First-principles data

Task: estimate the MACE-MPA-0 (machine-learned potential) result for RuPtIr2Si4 (Pm).
Answer: compression modulus 197 GPa

Task: estimate the PET-MAD-S 1.6 (machine-learned potential) result for AlGaNSb (Pmm2).
Answer: compression modulus 83 GPa

Task: estimate the MACE-MPA-0+D3(BJ) (machine-learned potential) result for ordered AlTe0.5Se0.5 (R3m).
Answer: compression modulus 30 GPa

Q: What does PET-OMat-S (machine-learned potential) give for ordered Sn0.25Ge0.75Se (Cmmm)?
A: The compression modulus is 54 GPa.